{"compound": "transition state of carbon in-diffusion at the (0001) surface of titanium", "system": "1.9 C atoms/nm², between its most stable site up to 2.15 Å deep and that 2.15 to 4.3 Å deep", "method": "rev-vdW-DF2", "remark": "magnetic, but relaxed without spin; a whole plane shifted sideways, so it may depend on the slab's size", "height of C above the clean surface's top atoms [Å]": -1.89, "distance from C to the nearest Ti [Å]": 2.02, "Bader charge of C [e]": -1.88}